{"compound": "Ti2V4In3C3", "space_group": "C2/c", "method": "r2SCAN", "mean Bader basin volume (Ti) [Å³]": 9.8, "mean Bader basin volume (V) [Å³]": 10.3, "mean Bader basin volume (In) [Å³]": 23.2, "mean Bader basin volume (C) [Å³]": 12.0}
{"compound": "orthorhombic La12Co5In", "space_group": "Immm, orthorhombic", "method": "r2SCAN", "net magnetic moment [μB per atom]": 0.04}
{"compound": "rhombohedral Sc2AsO", "space_group": "R-3m, rhombohedral", "method": "r2SCAN", "volume [Å³ per atom]": 15.4}
{"compound": "SrPd7Sb2P2", "space_group": "C2/m", "method": "r2SCAN", "states at the Fermi level per eV per atom of its element (Sr 4d)": 0.33, "states at the Fermi level per eV per atom of its element (Pd 4d)": 0.30, "states at the Fermi level per eV per atom of its element (Sb 5s)": 0.080, "states at the Fermi level per eV per atom of its element (Sb 5p)": 0.50, "states at the Fermi level per eV per atom of its element (P 3p)": 0.52}